Crystal	Symmetry	System	Functional	Remark	Result
cadmium tin mercury selenide (CdSnHg₂Se₄)	Pmn2₁, #31	(110) facet, thickness t = 11.4 Å	HSE12s	-	electron affinity (EA) 3.7 eV
ordered Ga₀.₇₅Al₀.₂₅P	I2₁2₁2₁, #24	-	DD-PBE0	-	calculated largest eigenvalue gap in the neighborhood of the Fermi level 2.165 eV; calculated E_LUMO − E_HOMO 2.165 eV
RbInP	C2/m	neutral P vacancy, 36-atom cell, from the pure elements	r2SCAN+D3(BJ)	-	E_f 2.3 eV
Mg₃Pd₄Al₂ intermetallic	P3̄m1, #164	-	rev-vdW-DF2	-	density of electronic states g(E) within roughly 0.2 eV on either side of the Fermi level 0.374 states/eV per atom
TiV intermetallic	P4/nmm, #129	Zr-on-Ti substitution (Zr_Ti), 1/16 substitution	DFT (PBEsol)	-	substitutional energy 0.2 eV
copper manganese telluride (Cu₄MnTe₄)	I4̄2m, #121	-	PBEsol+SOC	-	magnetization M 0.4 μB per atom
MgRh3In2	P-3m1	(11-20) surface, 8.9 Å film	r2SCAN meta-GGA	-	surface energy per unit area 1.6 J/m2
lanthanum copper fluoride (LaCu₂F₆)	C2/m, #12	-	r2SCAN meta-GGA	-	ΔE_f -2.8 eV atom⁻¹
Ti3Ta2Nb2Ru7	Pm	-	BEEF-vdW	-	density of electronic states g(E) within roughly 0.4 eV on either side of the Fermi level 0.614 states/eV per atom
yttrium nickel germanide (Y₃Ni₇Ge₄)	C2/m, #12	neutral Y monovacancy (VY) (site 2 of 2), 28-atom host supercell	HSE06 hybrid DFT	-	density of electronic states g(E) within roughly 0.4 eV on either side of the Fermi level 0.460 states/eV per atom
palladium indium germanide (Pd₇InGe₂)	I4/mmm, #139	-	DFT (PBEsol)	-	elastic constant C33 234.7 GPa; elastic constant C44 53.53 GPa; isotropic Poisson ratio (VRH) 0.355; longitudinal acoustic velocity (polycrystalline average) 4.774 km s⁻¹; transverse sound velocity v_t of the polycrystalline aggregate 2.263 km s⁻¹; θ_D^el 301.6 K
BaNbRhAs2	I-4m2	-	DFT (PBEsol)	-	incompressibility 77 GPa
fergusonite yttrium niobate	C2/c, #15	Sr-on-Nb substitution (SrNb), 1/4 substitution	DFT (PBEsol)	-	net spin magnetization integrated over the cell 3 μB; maximum site-projected spin moment 0.538 μB
silver(II) sulfate	P1̄, #2	Br-on-S substitution (BrS), 1/6 substitution	DFT (PBEsol)	-	substitutional energy 7.4 eV
potassium hexafluoroiridate(V)	R3̄m, #166	-	SevenNet-0 (machine-learned potential)	-	lowest zone-center optical phonon frequency (negative if imaginary) -40.68 cm-1
ZrTaAg intermetallic	P4/nmm, #129	(100) facet, thickness t = 8.5 Å	r2SCAN+rVV10	-	calculated band gap E_g 0.0 eV
MoPd₅ intermetallic	-	(101̄0) slab, t_film ≈ 8 Å, surface ∥ parent {11-20}_hex, Pt replacing the outermost Pd	DFT (PBEsol)	-	density of electronic states g(E) within roughly 0.2 eV on either side of the Fermi level 1.136 states/eV per atom
MgNiIn5	P4/mmm	Ca substituting for Mg, 1 in 4	DFT (PBEsol)	-	substitutional energy -1.4 eV
In₃GaTeSe₃	Cm, #8	-	DFT-LDA	-	calculated E_LUMO − E_HOMO 0.056 eV
(0001) magnesium boron nitride surface	P6₃/m, #176	thickness t = 8.9 Å	PBEsol+D3(BJ)	-	ionization potential 4.9 eV
Ta₂NbW₉ intermetallic	Immm, #71	-	r2SCAN meta-GGA	-	incompressibility 288 GPa
K₃SiTe₃	C2/m, #12	B-on-Si substitution (BSi), 1/4 substitution	DFT-LDA	-	net spin magnetization integrated over the cell 1 μB; maximum site-projected spin moment 0.439 μB
(001) neptunium surface	Pnma, #62	thickness t = 8.3 Å	r2SCAN meta-GGA	-	E_vac − E_F 2.8 eV
NbWMoS6	P3m1	neutral S interstitial, 36-atom cell	GFN1-xTB (tight binding)	doubtful: it relaxed to a cell whose proportions differ from the given one's by over 8%	density of electronic states g(E) within roughly 0.4 eV on either side of the Fermi level 0.418 states/eV per atom